Calculated properties

Crystal & Functional & Remark & n-SBH [eV] & p-SBH [eV] \\
\hline
V$_5$Si$_3$/Si(110) interface, with Te segregation & r²SCAN with HSE06 band edges & this method failed its lab check & 0.26 & 0.85 \\